DFT results

formula, space group, system, method, remark, result
beta-Ga2O3, "C2/m, No. 12", "native Ga interstitial, charge +2, spin 1/2, about Cs symmetry", PBEsol on HSE06 geometries, this charge is never the stable one, net spin magnetization summed over all Ga sites 0.46 electrons; net spin magnetization summed over all O sites 0.54 electrons
InGaZnO4, P2/m, "interstitial O, Ga and Zn ordered in rows, charge +1, spin 1/2, about Cs symmetry", r2SCAN on HSE06 geometries, the state is in doubt, net spin magnetization summed over all Ga sites 0.00 electrons; net spin magnetization summed over all In sites 0.01 electrons; net spin magnetization summed over all O sites 0.99 electrons; net spin magnetization summed over all Zn sites 0.00 electrons
wurtzite GaN, P63mc, "Mg on Ga's site next to a vacancy of Ga, charge -1, spin 3/2, about C1 symmetry", PBEsol on HSE06 geometries, -, net spin magnetization summed over all Ga sites 0.02 electrons; net spin magnetization summed over all Mg sites 0.00 electrons; net spin magnetization summed over all N sites 2.98 electrons